Computed values

At the r²SCAN level, ordered Mg2.5Zn0.5Au2 in P4/mmm (remark: metallic, and in good metals electrons carry most of the heat) shows a bulk over shear modulus of 2.47, a longitudinal sound speed of 3.73 km/s, a transverse sound speed of 1.91 km/s, a mean sound speed of 2.14 km/s, a Debye temperature of 246 K and a minimum lattice thermal conductivity of 0.63 W/(m K).

At the r²SCAN level, U6Co12Ge4C in Im-3m shows a plasma frequency of 1.77 eV, a rms Fermi velocity of 1.20 ×10⁵ m/s, a resistivity times mean free path of 22.1 ×10⁻¹⁶ Ω m² and a spin polarisation of current of 27 %.